[HSE06+BSE] orthorhombic MgSiN2 (Pna21): BSE refractive index at 589 nm = 2.156
[DFT (PBEsol)] Lu2SbO2 (I4/mmm, no. 139) (remark: without LO-TO splitting): highest optical phonon frequency at Γ = 575 1/cm
[DFT (PBEsol)] Na4GaI2Cl3 (Cm, no. 8): εs = 13.2
[DFT (PBEsol)] Li3Zn (P6_3/mmc, no. 194): near-Fermi-level density of states (DOS, window half-width ≈ 0.2 eV) = 0.391 states/eV per atom
[DFT (r2SCAN)] MgSrRh4 (F-43m, no. 216): atomic volume = 17.5 Å^3/atom
[rMS-RPBEl] MgNbRuNi (F-43m, no. 216): E_form = -0.16 eV per atom
[DFT (PBEsol)] Cs2TlInCl4 (P2/m): bulk modulus B0 = 19 GPa
[r²SCAN+rVV10] Hf3SnO8 (I-42m, no. 121) (remark: doubtful: the cell and its end members may not have kept one structure): HfO2–SnO2 mixing energy (P42/nmc endmembers as reference) = -12.26 meV per atom
[DFT (r2SCAN)] VNb4 (C2/m, no. 12): mean V-site bond distance (CN = 14) = 2.974 Å
[hybrid DFT (HSE06)] LaAuZn (P-6m2, no. 187): E_form = -0.69 eV per atom
[SCAN] Li2Be2PSb (P4mm, no. 99), in the Li2Be2PAs lattice: theoretical E_gap = 0.70 eV
[rVV10] MgAl2F8 (C2/m, no. 12): mean separation ⟨d⟩ between aluminum and its 4 closest neighbors = 1.699 Å
[DFT (r2SCAN)] Ba2Sb2O7 (Imma, no. 74): E_form = -2.24 eV per atom
[DFT (PBEsol)] rock-salt thallium(I) bromide: direction-averaged optical dielectric constant = 5.374, static refractive index n(0) averaged over directions = 2.318, linear birefringence (e-ray index minus o-ray index) = 0.000; vs lab value: TlBr (Pm-3m): electronic permittivity 5.4 (square of refractive index), refractive index 2.42 (single crystal, at 589 nm)
[HISS] FeCo2NiB2 (Fmm2, no. 42): atomic volume = 9.0 Å^3/atom
[DFT (r2SCAN)] CdLiVO4 (Cmcm, no. 63), at 5 gigapascals (remark: without LO-TO splitting): highest optical phonon frequency at Γ = 889 1/cm
[HISS] ZnIn3AsTe4 (P1, no. 1): bulk modulus B0 = 34 GPa
[WC] ZrFe4Pd (F-43m, no. 216): E_form = -0.22 eV per atom
[r²SCAN+SOC] BaZn2Sn3 (P6/mmm): E_form = -0.22 eV per atom
[DFT (r2SCAN)] ZrWGe2Si2 (P4mm, no. 99): phonon resistivity ρph perpendicular to c at T = 300 K = 18.25 μΩ·cm, phonon-induced electrical resistivity in the c direction at 300 K = 32.65 μΩ·cm, electron-phonon mass enhancement parameter λ = 0.458, electronic MFP λe (T = 300 K) = 9.371 nm
[DFT (r2SCAN)] Zn5Se2S2Te (Imm2, no. 44): aggregate compressional wave velocity VP = 4.630 km s⁻¹, vt (polycrystal) = 2.489 km s⁻¹, Debye temperature derived from elastic moduli = 293.3 K
[r²SCAN-L] MgZr2C (P6_3/mmc, no. 194): theoretical E_gap = 0.00 eV
[DFT (r2SCAN)] AlGa3O4 (C2): εs = 15.7
[DFT (r2SCAN)] Cd5ZnTe4Se2 (Cm, no. 8): atomic volume = 31.9 Å^3/atom